First-principles data

At the PBEsol on HSE06 geometries level, a titanium–zirconium defect pair (Ti(Hf)–Zr(Hf)) in HfO2 (space group Pca21, #29) (charge -2, spin 1, about C1 symmetry, nucleus: O with 1 Zr at 2.03 Å, 1 Hf at 2.04 Å and 1 Ti at 2.15 Å, 2.15 Å from the atom with the most spin) (remark: the electron may be partly the host's own; the sign means little, as η is near 1) shows an oxygen-17 quadrupole coupling constant (QCC) of 1.11 MHz.